DFT results

In₂GaBP₄ [Pmm2, no. 25]
functional: HSE06
theoretical energy band gap: 1.2 eV

CuAsO₂ [P1̄, no. 2]
functional: rVV10
cell length a: 4.544 Å
b-axis length: 5.307 Å
lattice constant c: 5.816 Å
density: 4.803 g/cm^3
mean nearest-neighbour distance: 1.848 Å
avg. interlayer spacing: 3.781 Å

CaMg2Cu2 [I4/mmm], neutral Ca-on-Mg antisite, 25-atom cell, from the pure elements
functional: PBEsol
E_f: 0.4 eV

BaSr₂CrF₈ [P1̄, no. 2]
functional: r2SCAN
V/N: 17 Å³/atom

Zr₂Nb₃Fe [R3̄m, no. 166], substitutional Ta on the Nb site (TaNb), 1 in 12
functional: optB86b-vdW
electronic DOS in a window of about ±0.4 eV centered on the Fermi energy: 0.936 states/eV per atom

ZrTa₂NbN₄ [P6̄m2, no. 187]
functional: AM05
electronic DOS in a window of about ±0.4 eV centered on the Fermi energy: 0.251 states/eV per atom

BaSn₂O₃ (110) surface [C2/c, no. 15], 5.0 Å film
functional: r²SCAN+D3(BJ)
valence band maximum below the vacuum level: 4.9 eV

MoPt3 [P4/mmm], neutral Pt vacancy (next to 12 Pt), 36-atom cell
functional: r²SCAN+SOC
electronic DOS in a window of about ±0.4 eV centered on the Fermi energy: 0.840 states/eV per atom